scandium aluminate perovskite, P-on-Al substitution, site fraction 1/8 by hybrid DFT (HSE06) -> theoretical widest gap near the Fermi level 3.706 eV, theoretical gap between filled and empty levels 3.706 eV
ScRu4Sn6 in I-42m by DFT (LDA) -> density of states within about 0.4 eV of the Fermi level 0.592 states/eV per atom
TiMo3 in Fm-3m by DFT (r2SCAN) -> density of states within about 0.2 eV of the Fermi level 0.782 states/eV per atom, mean Fermi velocity 5.700 10⁵ m/s
V4Al5 in I4/mmm by PET-OMat-S (machine-learned potential) -> elastic constant C44 60.83 GPa, Poisson's ratio (Hill average) 0.312, longitudinal speed of sound in a polycrystal 6.865 km/s, transverse speed of sound in a polycrystal 3.587 km/s, elastic Debye temperature 490.4 K
Cu2HPS4 in P1 by SG4 -> formation energy -0.22 eV per atom
ordered InP0.375As0.625 in P3m1, Al-on-In substitution (site 3 of 8), site fraction 1/24 by r2SCAN+D4 -> theoretical widest gap near the Fermi level 0.499 eV, theoretical gap between filled and empty levels 0.499 eV
ordered ZnS0.625Te0.375 in Cm, neutral missing S atom (site 4 of 5), 32-atom host supercell, chemical potentials taken from the elemental phases by hybrid DFT (HSE06) -> formation energy 3.68 eV
Zn6S2SeTe3 in Cm, neutral Zn vacancy (site 6 of 6), 36-atom cell by hybrid DFT (HSE06) -> theoretical widest gap near the Fermi level 1.515 eV, theoretical gap between filled and empty levels 0.000 eV